Simulation summary

| crystal | symmetry | case | method | result |
|---|---|---|---|---|
| Sr2NbO4 | I4/mmm, tetragonal | at a pressure of 10 GPa | PBEsol+DMFT | largest long-lived d-shell local moment in the paramagnetic state 0.332 μB; largest instantaneous d-electron local moment 1.488 μB; effective mass enhancement 1.357 |
| Ba3NiO4 | R-3c, rhombohedral | - | PBEsol+DMFT | largest long-lived d-shell local moment in the paramagnetic state 1.883 μB; largest instantaneous d-electron local moment 1.927 μB |
| Cs2NaMoF6 | Fm-3m, cubic | - | PBEsol+DMFT | largest long-lived d-shell local moment in the paramagnetic state 2.864 μB; largest instantaneous d-electron local moment 2.958 μB |
| FeGeN2 | P63/mmc | - | PBEsol+DMFT | largest long-lived d-shell local moment in the paramagnetic state 1.636 μB; largest instantaneous d-electron local moment 2.241 μB |
| LuPd2Ga2 | I4/mmm, tetragonal | lattice fixed to that of LuPd2Si2 | PBEsol+DMFT | largest long-lived d-shell local moment in the paramagnetic state 0.023 μB; largest instantaneous d-electron local moment 0.755 μB; effective mass enhancement 1.012 |
| Co2Fe | C2/c | - | PBEsol+DMFT | largest long-lived d-shell local moment in the paramagnetic state 1.299 μB; largest instantaneous d-electron local moment 2.195 μB; effective mass enhancement 2.204 |
| CrAu4 | C2/m, monoclinic | +4.5% biaxial strain in (001), no Poisson relaxation | PBEsol+DMFT | largest long-lived d-shell local moment in the paramagnetic state 4.494 μB; largest instantaneous d-electron local moment 4.556 μB |
| Ti2ZrNi4Sb4 | I-42m | +4.5% shear strain between [100] and [001] | PBEsol+DMFT | largest long-lived d-shell local moment in the paramagnetic state 0.006 μB; largest instantaneous d-electron local moment 1.624 μB |
| CsCl-type MnRh | - | (110) in-plane biaxial strain of +2.4% | PBEsol+DMFT | largest long-lived d-shell local moment in the paramagnetic state 3.852 μB; largest instantaneous d-electron local moment 3.973 μB |
| Zr2Ti3VO2 | Imm2, orthorhombic | - | PBEsol+DMFT | largest long-lived d-shell local moment in the paramagnetic state 0.393 μB; largest instantaneous d-electron local moment 1.956 μB; effective mass enhancement 1.232 |
| CaLaNi2Si4 | Amm2, orthorhombic | (100) in-plane biaxial strain of +1% | PBEsol+DMFT | largest long-lived d-shell local moment in the paramagnetic state 0.042 μB; largest instantaneous d-electron local moment 0.989 μB; effective mass enhancement 1.081 |
| CoMo3 | C2/m, monoclinic | - | PBEsol+DMFT | largest long-lived d-shell local moment in the paramagnetic state 0.865 μB; largest instantaneous d-electron local moment 1.762 μB; effective mass enhancement 1.953 |